Calculations on a neutral nitrogen vacancy defect (site 3 of 4) in AlN₂Sc (space group P2/m, monoclinic) (24-atom simulation cell) with r2SCAN meta-GGA yield a mean radial displacement of the defect's first coordination shell (positive outward) of 0.048 Å and a maximum displacement of a host atom from its unrelaxed position of 0.094 Å. With MACE-MPA-0+D3(BJ) (machine-learned potential), we obtain for CdCs₄HgTe₄ (space group I222, orthorhombic) a Voigt–Reuss–Hill shear modulus of 6.58 GPa, a modulus of elasticity (Hill average) of 17.45 GPa, a highest Γ-point phonon frequency of the simulation cell of 139.2 cm⁻¹, a mixing energy relative to Cs₂CdTe₂ and Cs₂HgTe₂ in the Ibam structure of 0.504 meV/atom, a Voigt-Reuss-Hill Poisson ratio ν_VRH of 0.326 and an isotropic aggregate VP of 2.257 km s⁻¹. Calculations on a (100)-oriented surface of CoRhTaZn (space group I-4m2, tetragonal) (4.0 Å thick) with PET-OMat-S (machine-learned potential) yield a γ_surf of 2.0 J/m2. Calculations on CdK₂O₄Pb (space group P2/m, monoclinic) with r2SCAN meta-GGA yield an atomic volume of 15 Å^3/atom. Calculations on Cu₅Sc (space group P6/mmm, hexagonal) with PET-MAD-S 1.6 (machine-learned potential) yield an elastic tensor component C44 of 50.57 GPa and a Voigt-Reuss-Hill Poisson ratio ν_VRH of 0.293. With DFT (PBEsol), we obtain for Ga substituting for Zn (site 2 of 2) in MgSnZn2O4 (space group Cm) (1 in 8) a substitutional energy of -0.1 eV. With DFT (PBEsol), we obtain for the (101) surface of AgIn8 (space group I4/mmm) (8.2 Å film) (remark: doubtful) a density of electronic states g(E) within roughly 0.2 eV on either side of the Fermi level of 0.342 states/eV per atom. Calculations on clinopyroxene Ge₂InNaO₆ with HISS yield a calculated width of the largest electronic gap close to EF of 5.487 eV and a calculated energy separation between the highest filled and lowest empty states of 5.487 eV. Calculations on a thin (010)-oriented layer of AgFeY₃ (slab thickness of about 8 Å, indexed in the ordered cell, Ag atoms nearest the surface replaced with Au) with DFT (PBEsol) yield a total magnetic moment per atom of 0.0 Bohr magnetons per atom. Calculations on FeGa2Se4 (space group I-42m) with TM yield a calculated bandgap of 0.0 eV. Calculations on a (100)-oriented surface of CdK₂S₄Sn (space group C2, monoclinic) (17.7 Å thick) with HSE06 hybrid DFT yield a mean nearest-neighbour distance of 2.603 Å, a slab thickness d between the centres of the outermost atoms of 16.75 Å and a shortest interatomic distance of 2.316 Å. With DFT (PBEsol), we obtain for a neutral copper vacancy defect (4-fold site) in AgAs₄Cu₃La₂ (space group P-4m2, tetragonal) (30-atom cell, chemical potentials of the pure elements) (remark: doubtful) a formation enthalpy of -0.1 eV. With r2SCAN meta-GGA, we obtain for neutral interstitial oxygen in BaO₆PtRu (space group P312, trigonal) (27-atom simulation cell) a maximum displacement of a host atom from its unrelaxed position of 0.807 Å. With r2SCAN+D3(BJ), we obtain for a neutral sulfur vacancy defect (site 5 of 5) in S₅TeTi₃ (space group P3m1, trigonal) (36-atom cell, chemical potentials of the pure elements) a formation enthalpy of 3.2 eV. With r2SCAN-L, we obtain for a neutral zirconium vacancy defect in MgPd₉Zr₂ (space group P4/mmm, tetragonal) (24-atom cell, chemical potentials of the pure elements) (remark: doubtful: it includes the strain energy of another functional's geometry) a formation enthalpy of 4.6 eV. With HSE06 hybrid DFT, we obtain for a (100)-oriented surface of AsPSr₂Zn (space group P2₁/m, monoclinic) (7.0 Å thick) a mean nearest-neighbour distance of 2.621 Å, a slab thickness d between the centres of the outermost atoms of 5.082 Å and a shortest interatomic distance of 2.310 Å.